[r²SCAN] LaCrS3 (Pnma, No. 62): mean on-site interatomic force constant (IFC) for La = 115 N/m, mean on-site interatomic force constant (IFC) for Cr = 167 N/m, mean on-site interatomic force constant (IFC) for S = 121 N/m
[r²SCAN] LaAuOSe (Cmme, No. 67): mean on-site interatomic force constant (IFC) for La = 162 N/m, mean on-site interatomic force constant (IFC) for Au = 100 N/m, mean on-site interatomic force constant (IFC) for O = 124 N/m, mean on-site interatomic force constant (IFC) for Se = 109 N/m
[r2SCAN+rVV10] CdS2O3·2H2O (P2_1/c, No. 14): mean on-site interatomic force constant (IFC) for Cd = 111 N/m, mean on-site interatomic force constant (IFC) for H = 269 N/m, mean on-site interatomic force constant (IFC) for S = 613 N/m, mean on-site interatomic force constant (IFC) for O = 445 N/m
[r2SCAN+rVV10] HgCdTe2 (I-42d, No. 122): mean on-site interatomic force constant (IFC) for Hg = 62 N/m, mean on-site interatomic force constant (IFC) for Cd = 75 N/m, mean on-site interatomic force constant (IFC) for Te = 104 N/m
[r²SCAN] Rb4ThO4 (C2/m, No. 12): mean on-site interatomic force constant (IFC) for Rb = 50 N/m, mean on-site interatomic force constant (IFC) for Th = 279 N/m, mean on-site interatomic force constant (IFC) for O = 89 N/m
[r2SCAN+U] alpha-Fe2O3 (R-3c, No. 167): mean on-site interatomic force constant (IFC) for Fe = 244 N/m, mean on-site interatomic force constant (IFC) for O = 200 N/m
[r²SCAN] Ba2ZrTiO6 (Fm-3m, No. 225): mean on-site interatomic force constant (IFC) for Ba = 115 N/m, mean on-site interatomic force constant (IFC) for Zr = 325 N/m, mean on-site interatomic force constant (IFC) for Ti = 279 N/m, mean on-site interatomic force constant (IFC) for O = 154 N/m
[r2SCAN+U] CaMnO2 (Pmmn, No. 59): mean on-site interatomic force constant (IFC) for Ca = 170 N/m, mean on-site interatomic force constant (IFC) for Mn = 109 N/m, mean on-site interatomic force constant (IFC) for O = 125 N/m
[r2SCAN+rVV10] BaCa3Te4 (P6_3/mmc, No. 194): mean on-site interatomic force constant (IFC) for Ba = 70 N/m, mean on-site interatomic force constant (IFC) for Ca = 61 N/m, mean on-site interatomic force constant (IFC) for Te = 69 N/m
[r2SCAN+rVV10] AgIn5S8 (P-42m, No. 111): mean on-site interatomic force constant (IFC) for Ag = 48 N/m, mean on-site interatomic force constant (IFC) for In = 161 N/m, mean on-site interatomic force constant (IFC) for S = 130 N/m
[r²SCAN] DyCuS2 (Pnma, No. 62): mean on-site interatomic force constant (IFC) for Dy = 133 N/m, mean on-site interatomic force constant (IFC) for Cu = 49 N/m, mean on-site interatomic force constant (IFC) for S = 124 N/m
[r2SCAN+rVV10] Bi2OF4 (C2/c, No. 15): mean on-site interatomic force constant (IFC) for Bi = 193 N/m, mean on-site interatomic force constant (IFC) for O = 179 N/m, mean on-site interatomic force constant (IFC) for F = 75 N/m
[r²SCAN] AlB2-type YB2: mean on-site interatomic force constant (IFC) for Y = 201 N/m, mean on-site interatomic force constant (IFC) for B = 174 N/m
[r²SCAN] MnSc2HfS6 (R3): mean on-site interatomic force constant (IFC) for Mn = 65 N/m, mean on-site interatomic force constant (IFC) for Sc = 127 N/m, mean on-site interatomic force constant (IFC) for Hf = 174 N/m, mean on-site interatomic force constant (IFC) for S = 117 N/m
[r2SCAN+U] ZnMnO(PO4) (C2/c, No. 15): mean on-site interatomic force constant (IFC) for Zn = 163 N/m, mean on-site interatomic force constant (IFC) for Mn = 326 N/m, mean on-site interatomic force constant (IFC) for P = 958 N/m, mean on-site interatomic force constant (IFC) for O = 316 N/m
[r²SCAN] alpha-MoB: mean on-site interatomic force constant (IFC) for Mo = 302 N/m, mean on-site interatomic force constant (IFC) for B = 210 N/m
[r2SCAN+U] AlCrGeO6 (P42nm): mean on-site interatomic force constant (IFC) for Al = 278 N/m, mean on-site interatomic force constant (IFC) for Cr = 414 N/m, mean on-site interatomic force constant (IFC) for Ge = 346 N/m, mean on-site interatomic force constant (IFC) for O = 263 N/m
[r2SCAN+rVV10] SrAl2Te4 (I422, No. 97): mean on-site interatomic force constant (IFC) for Sr = 40 N/m, mean on-site interatomic force constant (IFC) for Al = 136 N/m, mean on-site interatomic force constant (IFC) for Te = 99 N/m
[r2SCAN+rVV10] Ba2NBr (R-3m, No. 166): mean on-site interatomic force constant (IFC) for Ba = 75 N/m, mean on-site interatomic force constant (IFC) for N = 52 N/m, mean on-site interatomic force constant (IFC) for Br = 40 N/m
[r2SCAN+rVV10] TiSnO3 (P2_1/m, No. 11): mean on-site interatomic force constant (IFC) for Ti = 449 N/m, mean on-site interatomic force constant (IFC) for Sn = 140 N/m, mean on-site interatomic force constant (IFC) for O = 196 N/m
[r2SCAN+U] TaMo2O8 (Cm, No. 8): mean on-site interatomic force constant (IFC) for Ta = 542 N/m, mean on-site interatomic force constant (IFC) for Mo = 817 N/m, mean on-site interatomic force constant (IFC) for O = 264 N/m
[r2SCAN+rVV10] La2S3 (Pnma): mean on-site interatomic force constant (IFC) for La = 125 N/m, mean on-site interatomic force constant (IFC) for S = 92 N/m
[r²SCAN] ErBi2O4Cl (P4/mmm, No. 123): mean on-site interatomic force constant (IFC) for Er = 190 N/m, mean on-site interatomic force constant (IFC) for Bi = 228 N/m, mean on-site interatomic force constant (IFC) for O = 165 N/m, mean on-site interatomic force constant (IFC) for Cl = 32 N/m
[r2SCAN+U] VO(SeO3) (P2_1/c, No. 14): mean on-site interatomic force constant (IFC) for V = 483 N/m, mean on-site interatomic force constant (IFC) for Se = 506 N/m, mean on-site interatomic force constant (IFC) for O = 250 N/m
[r2SCAN+rVV10] CsP7 (Pbcm, No. 57): mean on-site interatomic force constant (IFC) for Cs = 27 N/m, mean on-site interatomic force constant (IFC) for P = 186 N/m
[r2SCAN+U] CaCrF4 (I4/mcm): mean on-site interatomic force constant (IFC) for Ca = 139 N/m, mean on-site interatomic force constant (IFC) for Cr = 248 N/m, mean on-site interatomic force constant (IFC) for F = 107 N/m
[r²SCAN] TaFeGe (Pnma, No. 62): mean on-site interatomic force constant (IFC) for Ta = 190 N/m, mean on-site interatomic force constant (IFC) for Fe = 157 N/m, mean on-site interatomic force constant (IFC) for Ge = 239 N/m
[r2SCAN+U] CrCl2 (Pnnm): mean on-site interatomic force constant (IFC) for Cr = 134 N/m, mean on-site interatomic force constant (IFC) for Cl = 83 N/m
[r²SCAN] GeO2 (I-42d, No. 122): mean on-site interatomic force constant (IFC) for Ge = 612 N/m, mean on-site interatomic force constant (IFC) for O = 315 N/m
[r2SCAN+U] Ba4Co3NbO12 (P1, No. 1): mean on-site interatomic force constant (IFC) for Ba = 106 N/m, mean on-site interatomic force constant (IFC) for Co = 472 N/m, mean on-site interatomic force constant (IFC) for Nb = 430 N/m, mean on-site interatomic force constant (IFC) for O = 185 N/m
[r²SCAN] Na4SnS4 (P-42_1c, No. 114): mean on-site interatomic force constant (IFC) for Na = 34 N/m, mean on-site interatomic force constant (IFC) for Sn = 246 N/m, mean on-site interatomic force constant (IFC) for S = 101 N/m
[r2SCAN+U] Y2Cr2O7 (I41/a): mean on-site interatomic force constant (IFC) for Y = 212 N/m, mean on-site interatomic force constant (IFC) for Cr = 325 N/m, mean on-site interatomic force constant (IFC) for O = 200 N/m